Simulation summary

optB86b-vdW gives C15 NbCr₂ an elastic modulus C33 of 307 GPa, an elastic modulus C44 of 65.7 GPa and an elastic modulus C66 of 65.7 GPa.

DFT (PBEsol) predicts that Ce₇Ni₃ (No. 186) (remark: it relaxed far from the starting structure) has an elastic modulus C33 of 94.7 GPa, an elastic modulus C44 of 16.2 GPa and an elastic modulus C66 of 12.6 GPa.

rVV10 predicts that hcp Ru (No. 194) has an elastic modulus C33 of 608 GPa, an elastic modulus C44 of 176 GPa and an elastic modulus C66 of 183 GPa. Measurements on Ru (P63/mmc) find a C33 of 624.2 GPa (hcp, single crystal, 298 K), a C44 of 180.6 GPa (hcp) and a C66 of 187.4 GPa (hexagonal, single crystal, 298 K).

RPBE gives cubic Mg₂Sn an elastic modulus C33 of 68.8 GPa, an elastic modulus C44 of 30.3 GPa and an elastic modulus C66 of 30.3 GPa. As measured, it has a C44 of 36.6 GPa (300 K).